Relaxed structures from a DFT study of an N vacancy near the interface of Si3N4 on GaN(1-100)

They can include metastable forms and reference structures, such as a clean host or a free molecule. Learned potentials proposed many of the starting structures, and made any amorphous part.

A periodic cell (Ga80H18N149Si50, charge +3), relaxed in r2SCAN:
297
Lattice="12.7344 0 0 0 10.3688 0 -0.7444 -0.0573 24.4299" pbc="T T T"
Ga 4.71 2.392 0.519
Ga 10.949 2.453 0.54
Ga 7.801 2.578 0.465
N 4.54 4.441 0.626
N 1.473 9.709 0.562
Ga 1.479 2.501 0.718
N 10.835 4.472 0.721
N 1.319 4.563 0.691
N 7.658 4.603 0.667
N 10.848 9.71 0.678
N 4.75 9.659 0.823
Ga 7.741 7.712 0.949
Ga 1.383 7.775 0.858
Ga 10.846 7.752 0.906
Ga 4.588 7.724 0.962
N 7.785 9.647 0.967
N 9.352 1.956 1.538
Ga 12.54 10.356 1.523
N 3.112 1.929 1.619
N 12.556 1.937 1.553
N 6.275 1.971 1.599
Ga 9.362 0.018 1.75
Ga 2.945 5.143 1.667
Ga 9.278 5.134 1.73
Ga 12.439 5.14 1.692
N 12.513 7.114 1.686
Ga 3.061 10.348 1.669
Ga 6.243 0.032 1.808
Ga 6.151 5.121 1.758
N 2.944 7.098 1.758
N 6.129 7.052 1.828
N 9.308 7.073 1.854
N 12.546 9.708 3.383
Ga 12.533 2.546 3.457
Ga 3.035 2.552 3.49
Ga 6.199 2.554 3.491
Ga 9.35 2.553 3.461
N 2.974 4.506 3.473
N 6.141 4.494 3.54
N 9.311 4.493 3.527
N 12.505 4.503 3.491
Ga 12.518 7.75 3.549
N 2.993 9.695 3.47
N 9.367 9.708 3.544
Ga 2.96 7.739 3.599
Ga 6.148 7.746 3.639
Ga 9.327 7.748 3.64
N 6.177 9.702 3.583
N 1.406 1.926 4.368
N 4.605 1.922 4.42
N 7.779 1.922 4.417
N 10.951 1.919 4.382
Ga 1.372 5.141 4.433
Ga 1.384 10.342 4.387
Ga 10.978 10.337 4.421
Ga 4.549 5.149 4.469
Ga 7.739 5.147 4.488
Ga 10.917 5.141 4.459
N 1.361 7.096 4.456
N 4.543 7.099 4.494
N 7.733 7.096 4.516
N 10.944 7.097 4.471
Ga 4.569 10.343 4.463
Ga 7.778 10.345 4.483
N 1.383 9.693 6.216
N 10.966 9.687 6.244
Ga 10.944 2.546 6.266
Ga 1.394 2.551 6.254
Ga 4.584 2.561 6.287
Ga 7.762 2.556 6.289
N 1.385 4.503 6.257
N 4.56 4.511 6.285
N 7.734 4.503 6.298
N 10.921 4.497 6.279
Ga 1.367 7.736 6.301
Ga 4.553 7.745 6.336
Ga 7.734 7.741 6.348
Ga 10.929 7.731 6.318
N 4.554 9.698 6.272
N 7.761 9.692 6.282
N -0.191 1.908 7.184
N 2.981 1.923 7.186
N 6.168 1.93 7.214
N 9.36 1.911 7.192
Ga -0.211 5.127 7.202
Ga 2.97 5.147 7.219
Ga 9.326 5.134 7.231
Ga 6.149 5.151 7.239
N -0.216 7.081 7.205
N 2.954 7.1 7.213
N 6.14 7.104 7.243
N 9.33 7.086 7.222
Ga -0.186 10.323 7.19
Ga 2.957 10.338 7.184
Ga 6.159 10.345 7.176
Ga 9.367 10.326 7.172
Ga 2.987 2.573 9.042
N -0.205 4.476 9.029
Ga -0.239 7.716 9.04
Ga 2.955 7.747 9.047
N -0.177 9.671 9.017
N 2.963 9.701 9.008
N 6.155 9.714 8.979
N 9.35 9.669 8.975
Ga -0.186 2.525 9.054
Ga 9.353 2.543 9.054
Ga 6.17 2.582 9.078
N 2.988 4.521 9.055
N 6.149 4.525 9.068
N 9.3 4.491 9.061
Ga 9.295 7.717 9.068
Ga 6.138 7.761 9.082
Ga 4.569 0.022 9.876
Ga 10.916 5.086 9.948
N 10.896 7.037 9.932
N 1.355 7.082 9.942
Ga 7.763 10.342 9.872
Ga 10.939 10.28 9.903
N 1.423 1.898 9.992
N 7.77 1.936 9.998
N 10.954 1.866 9.967
N 4.559 1.981 10.012
Ga 1.382 5.123 9.963
Ga 7.715 5.149 10.043
Ga 4.579 5.167 10.023
N 4.535 7.118 9.984
N 7.703 7.098 10.032
Ga 1.4 10.313 9.993
N 7.758 9.678 11.64
N 4.613 9.768 11.649
Ga 1.298 7.726 11.746
N 10.943 9.579 11.681
Ga 1.46 2.517 11.834
Ga 10.978 2.45 11.823
N 10.904 4.394 11.754
N 1.409 4.463 11.787
Ga 10.829 7.639 11.753
Ga 4.483 7.811 11.785
Ga 7.802 2.592 11.859
Ga 4.571 2.667 11.873
N 7.659 4.546 11.908
N 4.605 4.616 11.895
Ga 7.649 7.757 11.89
N 1.433 9.682 11.855
Ga 6.226 0.048 12.54
N 6.178 1.967 12.649
N -0.304 6.965 12.634
Ga 9.359 10.145 12.614
Ga -0.233 4.961 12.7
N 2.847 7.101 12.73
Ga -0.235 10.234 12.737
N 9.387 1.733 12.792
N -0.092 1.834 12.75
Ga 9.335 4.962 12.779
Ga 2.937 5.163 12.774
N 9.264 6.944 12.773
Ga 3.136 10.329 12.763
N 5.997 7.369 12.947
N 3.038 1.923 12.984
Ga 6.122 5.3 13.035
H 6.17 2.141 13.656
H 11.944 9.869 14.119
Si 2.656 7.998 14.245
N 3.833 9.179 14.169
N 8.966 9.218 14.217
N -0.287 4.025 14.34
Si -0.312 7.442 14.293
N 9.298 3.889 14.37
N 3.153 4.339 14.436
Si 9.273 7.56 14.442
Si 5.45 8.566 14.355
N 6.365 9.981 14.376
Si 9.586 2.198 14.504
Si -0.102 2.361 14.451
Si 2.922 2.644 14.643
N 1.043 8.474 14.644
N 6.012 5.006 15.008
N 10.871 7.522 14.972
N 11.17 1.777 15.138
Si 7.872 10.06 15.183
N 1.416 2.093 15.404
N 0.272 6.297 15.41
H 11.163 0.833 15.51
Si 4.473 4.418 15.524
N 8.417 6.337 15.519
N 8.579 1.248 15.638
N 2.854 7.178 15.73
N 4.296 2.646 15.81
Si 9.169 4.694 15.844
Si -0.365 4.826 15.815
N 5.576 7.588 15.771
H 10.927 7.253 15.945
Si 6.754 6.31 16.031
Si 1.24 7.454 16.102
H 7.328 3.516 16.4
N 10.776 4.85 16.502
N 7.683 9.079 16.559
Si 4.199 7.111 16.679
H 6.712 8.805 16.682
N 8.226 3.586 16.883
H 1.62 4.819 17.013
N 4.246 5.375 16.999
N 2.214 0.085 17.068
Si 1.604 1.736 17.133
N 0.669 4.504 17.18
Si 8.639 1.915 17.29
Si 4.435 2.237 17.465
N 0.731 7.99 17.605
H 9.899 9.799 17.623
N 6.556 6.289 17.973
Si 8.512 9.502 17.955
Si 1.042 9.653 17.964
N 12.059 9.974 18.013
N 4.773 0.602 18.066
N 2.851 2.507 18.109
Si 10.835 5.362 18.095
N 3.855 8.082 18.111
Si 3.459 9.813 18.174
N 7.735 0.707 18.333
N 0.248 2.029 18.285
N 10.097 2.143 18.291
N 5.567 3.315 18.305
Si 5.333 5.101 18.274
N 10.828 7.057 18.268
Si 11.988 8.23 18.445
Si 11.508 1.106 18.709
Si 0.367 3.74 18.657
H 2.165 6.266 18.713
N 9.32 5.133 18.963
N 8.43 8.116 18.984
Si 6.211 0.326 19.056
N 11.594 4.267 19.226
Si 3.293 6.956 19.307
Si 6.832 7.562 19.282
Si 9.97 3.546 19.407
Si 9.48 6.844 19.364
N 2.142 9.583 19.391
N 6.025 9.062 19.459
N 4.576 5.852 19.726
Si 2.755 2.863 19.786
N 1.619 4.199 19.836
H 7.52 4.367 19.891
Si 5.77 2.844 19.974
N -0.326 8.346 20.106
H 5.369 9.002 20.231
N 11.131 0.598 20.414
N 5.968 1.232 20.533
N 4.238 3.297 20.575
N 7 3.841 20.597
Si 1.285 8.742 20.572
H -0.632 3.459 20.898
N 2.062 1.836 20.951
N 9.526 2.907 20.975
N 9.881 6.882 20.998
N 2.271 7.186 21.009
N 6.789 7.222 20.997
Si 4.468 4.874 21.148
Si 2.121 5.145 21.172
H 10.577 6.164 21.206
Si 11.793 9.568 21.176
H 2.705 1.159 21.342
H 7.016 6.27 21.253
Si 10.707 1.822 21.611
N -0.567 2.745 21.626
Si 8.054 3.255 21.868
N 0.632 9.679 21.87
Si 1.05 2.541 22.113
Si 5.904 1.054 22.298
H 11.624 4.048 22.412
Si 9.702 7.848 22.361
Si 6.89 8.278 22.424
N 1.452 4.317 22.531
N 10.912 9.064 22.511
N 8.457 9.058 22.642
N 5.727 9.615 22.645
N 5.376 4.868 22.656
N 8.414 4.646 22.848
Si 2.43 7.629 22.754
N 7.143 2.129 22.909
N 11.504 4.968 22.884
H 0.02 7.411 22.926
N 2.734 9.299 23.01
N 10.205 1.349 23.209
N 4.451 1.305 23.322
N 0.809 6.961 23.41
Si 9.806 10.053 23.385
Si 1.233 10.226 23.352
N 1.109 1.561 23.497
Si 0.347 5.174 23.517
Si 6.927 5.336 23.502
Si 4.24 9.981 23.536
Si 4.021 5.228 23.598
Si 9.935 5.199 23.574
N 3.575 6.819 23.645
N 6.799 7.029 23.626
N 9.845 6.856 23.712
H 6.996 9.862 24.416

A periodic cell (Ga80H18N149Si50, charge +3), relaxed in r2SCAN:
297
Lattice="12.7344 0 0 0 10.3688 0 -0.7444 -0.0573 24.4299" pbc="T T T"
Ga 4.718 2.42 0.507
Ga 10.952 2.435 0.539
Ga 7.805 2.591 0.453
N 1.371 4.532 0.527
N 4.576 4.462 0.59
Ga 1.475 2.508 0.716
N 10.863 4.446 0.68
N 7.693 4.609 0.665
N 1.432 9.581 0.657
N 10.866 9.683 0.689
Ga 1.414 7.649 0.811
N 4.759 9.693 0.834
Ga 10.878 7.715 0.906
Ga 4.627 7.744 0.954
Ga 7.761 7.713 0.957
N 7.796 9.648 0.968
N 9.356 1.946 1.529
N 3.111 1.922 1.607
N 12.558 1.912 1.552
N 6.281 1.976 1.576
Ga 2.993 5.121 1.608
Ga 12.476 5.104 1.628
Ga 12.539 10.324 1.561
Ga 9.371 0.009 1.749
Ga 6.152 5.124 1.724
Ga 9.3 5.124 1.714
N 2.979 7.066 1.742
N 12.541 7.062 1.676
Ga 3.088 10.339 1.702
Ga 6.257 0.04 1.809
N 6.159 7.059 1.837
N 9.338 7.063 1.847
N 2.979 4.496 3.433
N 12.529 4.486 3.443
N 12.546 9.686 3.405
Ga 3.039 2.546 3.48
Ga 9.357 2.546 3.453
Ga 12.538 2.53 3.452
Ga 6.204 2.559 3.476
N 6.152 4.495 3.519
N 9.329 4.485 3.513
Ga 12.538 7.724 3.538
N 3.002 9.679 3.485
N 9.375 9.7 3.544
Ga 2.972 7.717 3.579
Ga 6.163 7.742 3.638
Ga 9.344 7.738 3.636
N 6.185 9.702 3.583
N 1.412 1.913 4.362
N 4.611 1.918 4.409
N 7.783 1.919 4.405
N 10.956 1.91 4.378
Ga 1.386 5.128 4.407
Ga 4.558 5.143 4.446
Ga 10.937 5.13 4.434
Ga 1.389 10.328 4.394
Ga 10.98 10.326 4.429
Ga 7.748 5.142 4.471
N 1.377 7.082 4.451
N 4.553 7.093 4.489
N 7.751 7.092 4.516
N 10.962 7.085 4.465
Ga 4.581 10.338 4.467
Ga 7.785 10.341 4.482
Ga 1.396 2.546 6.247
N 1.389 4.498 6.239
N 1.385 9.686 6.221
Ga 10.946 2.542 6.26
Ga 4.585 2.56 6.277
Ga 7.763 2.555 6.279
N 4.561 4.509 6.269
N 7.738 4.502 6.285
N 10.929 4.494 6.261
Ga 1.373 7.729 6.297
Ga 4.556 7.74 6.33
Ga 7.741 7.738 6.346
Ga 10.935 7.723 6.314
N 4.556 9.694 6.274
N 7.763 9.691 6.282
N 10.965 9.681 6.25
N -0.189 1.906 7.179
N 2.983 1.922 7.181
N 6.169 1.93 7.207
N 9.36 1.911 7.186
Ga -0.207 5.125 7.191
Ga 2.972 5.145 7.208
Ga 9.33 5.133 7.218
Ga 6.15 5.15 7.227
N -0.211 7.079 7.205
N 2.958 7.098 7.214
N 6.144 7.103 7.24
N 9.336 7.085 7.224
Ga -0.186 10.32 7.191
Ga 2.958 10.335 7.184
Ga 6.161 10.344 7.176
Ga 9.366 10.325 7.175
Ga -0.191 2.529 9.047
Ga 9.347 2.546 9.047
Ga 2.984 2.577 9.036
N -0.211 4.48 9.021
N 2.983 4.525 9.048
Ga -0.241 7.718 9.04
Ga 2.952 7.749 9.048
N -0.182 9.673 9.02
N 2.958 9.704 9.01
N 6.15 9.716 8.98
N 9.345 9.672 8.979
Ga 6.165 2.586 9.07
N 6.144 4.529 9.06
N 9.296 4.495 9.053
Ga 9.293 7.718 9.07
Ga 6.134 7.763 9.081
Ga 4.564 0.026 9.876
Ga 7.756 -0.024 9.874
Ga 10.91 5.093 9.942
N 10.894 7.044 9.94
N 1.35 7.089 9.948
Ga 10.934 10.284 9.905
N 1.418 1.904 9.987
N 7.764 1.941 9.993
N 10.948 1.871 9.962
N 4.555 1.987 10.008
Ga 1.376 5.13 9.957
Ga 4.574 5.172 10.018
Ga 7.709 5.154 10.04
N 4.532 7.123 9.989
N 7.698 7.103 10.035
Ga 1.395 10.318 9.993
N 7.745 9.684 11.643
N 10.889 4.407 11.749
N 10.935 9.588 11.688
N 4.6 9.776 11.651
Ga 1.448 2.531 11.825
Ga 10.963 2.464 11.812
N 1.394 4.475 11.782
Ga 10.821 7.647 11.764
Ga 1.284 7.738 11.753
Ga 4.473 7.82 11.792
Ga 7.787 2.601 11.852
Ga 4.562 2.677 11.868
N 4.593 4.625 11.894
N 7.644 4.554 11.908
Ga 7.636 7.762 11.896
N 1.42 9.695 11.86
Ga 6.212 0.051 12.544
N 6.166 1.972 12.647
Ga 9.348 10.155 12.613
N -0.109 1.859 12.743
Ga -0.248 4.977 12.695
N -0.313 6.975 12.657
N 2.833 7.116 12.735
Ga -0.245 10.253 12.74
Ga 3.125 -0.028 12.766
N 9.373 1.748 12.785
Ga 9.32 4.972 12.78
Ga 2.924 5.181 12.765
N 9.252 6.952 12.781
N 3.025 1.94 12.977
Ga 6.104 5.311 13.046
N 5.982 7.376 12.963
H 6.161 2.152 13.653
H 11.95 9.902 14.132
N 3.815 9.193 14.173
N 8.957 9.228 14.215
N -0.317 4.061 14.345
Si -0.325 7.444 14.322
Si 2.642 8.009 14.255
Si -0.131 2.395 14.437
N 9.281 3.908 14.377
N 3.126 4.37 14.433
Si 5.425 8.574 14.379
N 6.347 9.986 14.379
Si 9.563 2.217 14.495
Si 9.252 7.568 14.451
Si 2.898 2.676 14.627
N 1.026 8.478 14.661
N 5.975 5.03 15.025
N 10.85 7.523 14.984
N 11.148 1.798 15.129
Si 7.855 10.067 15.175
N 1.385 2.136 15.379
H 11.148 0.839 15.461
Si 4.431 4.456 15.542
N 0.248 6.322 15.476
N 8.387 6.349 15.534
N 8.551 1.263 15.617
N 2.848 7.194 15.738
N 4.248 2.674 15.808
Si -0.389 4.84 15.833
N 5.54 7.612 15.814
Si 9.146 4.711 15.856
H 10.906 7.29 15.967
Si 6.718 6.325 16.052
Si 1.244 7.476 16.13
H 7.282 3.57 16.463
N 10.754 4.862 16.523
N 7.676 9.08 16.547
Si 4.156 7.142 16.742
H 6.703 8.815 16.68
N 2.208 0.097 16.931
N 8.208 3.599 16.895
N 4.2 5.394 17.029
Si 1.583 1.742 17.083
H 1.573 4.855 17.078
N 0.637 4.479 17.201
Si 8.6 1.919 17.263
Si 4.427 2.242 17.445
H 9.893 9.812 17.587
N 0.813 8.032 17.655
Si 8.514 9.504 17.937
Si 1.022 9.738 17.891
N 4.77 0.61 18.023
N 6.525 6.287 17.991
N 12.029 9.932 18.005
N 2.824 2.486 18.119
Si 10.853 5.35 18.125
Si 3.429 9.855 18.122
N 3.768 8.101 18.174
N 7.721 0.707 18.307
N 0.202 1.976 18.251
N 10.057 2.137 18.259
N 5.565 3.323 18.254
Si 5.278 5.124 18.312
N 10.925 7.039 18.353
Si 12.088 8.21 18.526
Si 11.432 1.066 18.645
Si 0.319 3.684 18.658
H 2.143 6.217 18.883
Si 6.201 0.31 19.021
N 9.32 5.153 18.976
N 8.452 8.108 18.958
N 11.555 4.202 19.243
Si 6.848 7.555 19.273
N 2.096 9.939 19.313
Si 9.927 3.536 19.384
Si 9.51 6.858 19.372
N 6.034 9.049 19.411
Si 3.244 6.975 19.457
Si 2.773 2.916 19.759
N 4.543 5.827 19.796
Si 5.799 2.821 19.905
N 1.491 4.089 19.888
H 7.505 4.404 19.883
H 5.321 8.965 20.128
N -0.154 8.423 20.185
N 10.986 0.516 20.349
N 5.987 1.218 20.502
N 4.278 3.267 20.502
Si 1.461 9.011 20.543
N 6.984 3.847 20.564
H -0.5 3.052 20.737
N 9.47 2.888 20.948
N 2.575 7.734 20.939
N 9.967 6.918 20.989
N 6.829 7.244 20.991
Si 11.778 9.584 21.147
Si 4.54 4.8 21.185
H 10.659 6.191 21.18
H 6.881 6.275 21.267
N 2.182 2.292 21.374
Si 10.561 1.739 21.565
N -0.576 2.479 21.574
Si 1.659 4.174 21.609
N 0.655 10.133 21.778
Si 8.008 3.264 21.858
Si 0.759 1.543 21.974
H 2.975 1.976 21.972
N 3.054 4.976 22.101
H 11.538 4.008 22.207
Si 5.886 1.047 22.27
Si 9.774 7.835 22.372
Si 6.923 8.282 22.426
N 11.018 9.056 22.547
N 8.527 9.047 22.627
N 5.472 4.893 22.666
N 11.459 4.869 22.75
Si 2.566 7.562 22.662
N 5.729 9.626 22.663
N 8.419 4.642 22.824
H 0.109 7.34 22.783
N 7.113 2.13 22.893
N 2.651 9.265 23.099
N 10.158 1.321 23.193
N 4.38 1.314 23.256
Si 0.334 5.09 23.308
N 0.876 6.885 23.299
Si 9.84 10.022 23.405
Si 9.938 5.159 23.529
Si 4.009 5.267 23.517
Si 6.945 5.35 23.494
Si 4.198 9.978 23.531
Si 1.21 10.094 23.537
N 1.014 1.405 23.615
N 6.883 7.047 23.63
N 9.947 6.82 23.697
N 3.738 6.925 23.671
H 6.995 9.867 24.419

A periodic cell (Ga80H18N149Si50, charge +2, net moment 1 μB), relaxed in r2SCAN:
297
Lattice="12.7344 0 0 0 10.3688 0 -0.7444 -0.0573 24.4299" pbc="T T T"
Ga 4.699 2.368 0.534
Ga 10.954 2.421 0.538
Ga 7.797 2.561 0.458
N 1.446 9.588 0.599
Ga 1.482 2.463 0.744
N 4.547 4.422 0.651
N 10.833 4.439 0.717
N 1.314 4.522 0.725
N 7.648 4.586 0.652
N 10.851 9.676 0.68
Ga 1.326 7.621 0.801
Ga 4.55 7.704 0.923
Ga 7.722 7.693 0.941
Ga 10.839 7.715 0.907
N 4.763 9.645 0.857
N 7.784 9.628 0.972
N 9.35 1.934 1.537
Ga 12.545 10.3 1.529
N 3.115 1.885 1.648
N 12.55 1.89 1.57
N 6.277 1.955 1.606
Ga 2.937 5.112 1.677
Ga 9.272 5.112 1.712
Ga 12.432 5.109 1.695
N 12.462 7.07 1.744
Ga 3.05 10.294 1.674
Ga 9.366 10.363 1.741
Ga 6.248 0.017 1.824
Ga 6.143 5.108 1.752
N 6.104 7.039 1.812
N 2.934 7.058 1.76
N 9.288 7.05 1.847
N 12.537 9.686 3.406
Ga 3.032 2.527 3.501
Ga 6.196 2.542 3.491
Ga 9.346 2.535 3.454
Ga 12.526 2.518 3.46
N 2.97 4.48 3.49
N 6.138 4.483 3.541
N 9.305 4.477 3.52
N 12.495 4.473 3.503
N 2.988 9.67 3.489
N 9.364 9.691 3.544
Ga 2.946 7.715 3.589
Ga 6.134 7.729 3.623
Ga 9.318 7.729 3.631
Ga 12.505 7.73 3.569
N 6.177 9.686 3.599
N 1.4 1.906 4.381
N 4.607 1.907 4.433
N 7.777 1.91 4.421
N 10.941 1.903 4.391
Ga 1.363 5.12 4.434
Ga 1.377 10.323 4.394
Ga 10.97 10.322 4.424
Ga 4.544 5.135 4.468
Ga 7.734 5.135 4.481
Ga 10.909 5.124 4.455
N 1.354 7.076 4.467
N 4.534 7.085 4.495
N 7.722 7.084 4.512
N 10.925 7.08 4.487
Ga 4.565 10.327 4.466
Ga 7.779 10.332 4.485
N 1.377 9.684 6.228
Ga 1.387 2.542 6.257
Ga 10.937 2.538 6.267
Ga 4.581 2.555 6.29
Ga 7.759 2.551 6.286
N 1.378 4.494 6.266
N 4.557 4.504 6.29
N 7.731 4.498 6.296
N 10.912 4.49 6.283
Ga 1.362 7.727 6.303
Ga 4.547 7.738 6.33
Ga 7.728 7.734 6.34
Ga 10.917 7.723 6.322
N 4.55 9.691 6.28
N 7.759 9.686 6.287
N 10.958 9.68 6.253
N -0.198 1.904 7.191
N 2.977 1.92 7.191
N 6.167 1.927 7.219
N 9.353 1.908 7.199
Ga -0.219 5.123 7.202
Ga 2.965 5.144 7.218
Ga 6.146 5.149 7.236
Ga 9.319 5.131 7.231
N 2.95 7.096 7.216
N 6.135 7.101 7.241
N 9.318 7.083 7.228
N 12.509 7.077 7.209
Ga -0.194 10.319 7.193
Ga 2.952 10.334 7.185
Ga 6.157 10.342 7.176
Ga 9.362 10.323 7.178
Ga 2.982 2.579 9.042
N -0.214 4.48 9.033
Ga -0.247 7.72 9.039
Ga 2.95 7.751 9.045
N -0.184 9.675 9.025
N 2.958 9.706 9.012
N 6.154 9.719 8.982
N 9.347 9.673 8.983
Ga -0.194 2.529 9.056
Ga 9.347 2.547 9.057
Ga 6.168 2.587 9.078
N 2.983 4.527 9.058
N 6.147 4.53 9.068
N 9.293 4.495 9.064
Ga 9.288 7.721 9.069
Ga 6.135 7.765 9.077
Ga 4.567 0.032 9.871
Ga 7.761 -0.02 9.877
N 10.888 7.045 9.935
N 1.348 7.09 9.938
Ga 10.934 10.287 9.914
N 1.417 1.907 9.993
N 7.765 1.943 10.004
N 10.947 1.872 9.973
N 4.555 1.991 10.011
Ga 1.375 5.132 9.961
Ga 10.908 5.094 9.951
Ga 4.577 5.176 10.018
Ga 7.711 5.155 10.047
N 4.534 7.127 9.977
N 7.697 7.105 10.035
Ga 1.395 10.322 9.994
N 7.759 9.69 11.646
N 4.613 9.786 11.644
Ga 1.289 7.745 11.739
N 10.941 9.592 11.696
Ga 1.455 2.533 11.834
Ga 10.968 2.464 11.827
N 10.893 4.407 11.755
N 1.402 4.477 11.785
Ga 10.822 7.652 11.757
Ga 4.485 7.83 11.775
Ga 7.798 2.606 11.864
Ga 4.567 2.683 11.871
N 4.606 4.63 11.888
N 7.656 4.559 11.912
Ga 7.647 7.768 11.892
N 1.427 9.702 11.856
Ga 6.225 0.063 12.539
N 6.172 1.982 12.649
N -0.309 6.973 12.625
Ga 9.356 10.159 12.631
Ga -0.242 4.976 12.698
N 2.849 7.12 12.698
Ga 3.136 -0.018 12.762
N 9.378 1.751 12.802
N -0.101 1.862 12.751
Ga 9.329 4.976 12.791
Ga 2.937 5.186 12.756
N 9.259 6.96 12.778
Ga -0.234 10.256 12.753
N 5.995 7.385 12.94
N 3.035 1.947 12.983
Ga 6.117 5.317 13.044
H 6.163 2.155 13.657
H 11.951 9.916 14.142
Si 2.662 8.008 14.213
N 3.836 9.191 14.15
N 8.962 9.232 14.233
N -0.328 4.064 14.344
Si -0.309 7.441 14.286
Si -0.12 2.404 14.448
N 9.286 3.911 14.384
N 3.157 4.381 14.419
Si 5.451 8.583 14.352
N 6.364 10 14.373
Si 9.573 2.221 14.517
Si 9.27 7.573 14.451
Si 2.913 2.693 14.639
N 1.046 8.476 14.604
N 6.009 5.033 15.013
N 10.875 7.53 14.962
N 11.161 1.804 15.14
Si 7.863 10.08 15.194
N 1.395 2.185 15.385
N 0.278 6.311 15.413
H 11.161 0.865 15.523
Si 4.46 4.466 15.53
N 8.415 6.361 15.529
N 8.567 1.27 15.645
N 2.865 7.173 15.68
N 4.269 2.699 15.82
Si -0.372 4.85 15.834
N 5.574 7.612 15.764
Si 9.166 4.717 15.864
H 10.938 7.314 15.949
Si 6.749 6.338 16.045
Si 1.262 7.47 16.074
H 7.318 3.546 16.423
N 10.773 4.874 16.521
N 7.664 9.106 16.573
Si 4.184 7.158 16.67
H 6.69 8.85 16.701
N 2.215 0.144 16.865
N 8.222 3.607 16.897
N 4.236 5.42 17.001
Si 1.603 1.79 17.102
H 1.594 4.894 17.081
N 0.65 4.546 17.222
Si 8.629 1.934 17.305
Si 4.418 2.292 17.476
N 0.781 8.057 17.555
H 9.885 9.835 17.604
Si 1.023 9.754 17.812
N 4.774 0.65 18.018
N 6.559 6.312 17.962
Si 8.508 9.531 17.965
N 12.034 9.981 17.96
N 2.827 2.536 18.13
Si 10.861 5.373 18.121
N 3.824 8.162 18.054
Si 3.424 9.903 18.06
N 7.723 0.732 18.346
N 0.231 2.04 18.257
N 10.089 2.155 18.296
N 5.545 3.36 18.321
Si 5.312 5.147 18.289
N 10.899 7.069 18.311
Si 12.074 8.245 18.461
Si 11.496 1.097 18.696
Si 0.358 3.738 18.688
H 2.188 6.33 18.863
Si 6.183 0.35 19.043
N 9.334 5.157 18.974
N 8.455 8.132 18.98
N 2.078 9.906 19.207
N 11.587 4.26 19.252
Si 3.336 7.094 19.349
Si 6.85 7.579 19.274
Si 9.972 3.554 19.422
Si 9.515 6.869 19.369
N 6.033 9.077 19.433
N 4.593 5.916 19.728
Si 2.721 2.854 19.828
N 1.551 4.158 19.93
H 7.521 4.358 19.893
Si 5.736 2.876 19.993
N -0.143 8.388 20.093
H 5.302 8.987 20.133
N 11.128 0.55 20.391
N 5.903 1.246 20.528
Si 1.475 9.025 20.489
N 4.204 3.355 20.58
N 7.017 3.814 20.596
N 2.808 7.902 20.802
H -0.535 3.324 20.918
N 2.125 1.777 21.002
N 9.545 2.889 20.985
N 9.941 6.888 20.996
N 6.82 7.236 20.985
Si 4.386 4.944 21.131
H 10.595 6.131 21.198
H 6.985 6.271 21.236
Si 11.873 9.548 21.174
H 2.841 1.171 21.386
Si 1.968 5 21.384
Si 10.712 1.772 21.604
N -0.528 2.625 21.658
H 0.426 6.882 21.731
Si 8.063 3.235 21.867
N 0.701 9.76 21.851
Si 1.078 2.369 22.201
Si 5.888 1.044 22.297
N 1.178 6.435 22.275
H 11.645 3.947 22.431
Si 9.76 7.832 22.369
Si 6.914 8.274 22.42
Si 2.636 7.643 22.485
N 10.963 9.06 22.507
N 5.343 4.877 22.635
N 8.495 9.031 22.645
N 1.507 4.009 22.703
N 5.738 9.609 22.665
N 8.417 4.629 22.844
N 7.136 2.114 22.903
N 11.528 4.884 22.875
N 2.733 9.252 23.113
N 10.196 1.325 23.209
N 4.445 1.291 23.337
Si 9.835 10.027 23.382
Si 1.23 10.116 23.413
Si 0.394 5.113 23.492
Si 6.917 5.323 23.481
N 1.097 1.426 23.593
Si 3.998 5.193 23.608
Si 9.961 5.16 23.562
N 3.538 6.788 23.619
N 6.808 7.017 23.613
Si 4.236 9.967 23.565
N 9.885 6.82 23.706
H 6.98 9.848 24.423
